Computed values

α-cristobalite SiO2 cut along the (101) plane and hydroxylated to 4.9 Q³ Si–OH groups per nm², etch step (*O)SiCl3 + HCl(g) → *OH + SiCl4(g) (HCl breaking the last Si-O back bond; once the site has reacted with 2 HCl), 1.63 nm² surface cell
functional: rev-vdW-DF2//r2SCAN+rVV10
remark: r2SCAN+rVV10 missed its lab check on barriers
activation energy Ea with respect to the adsorbed reactant state: 1.78 eV
saddle-point energy relative to the separated-reactant asymptote: 1.31 eV
Ea,rev (from adsorbed products): 1.25 eV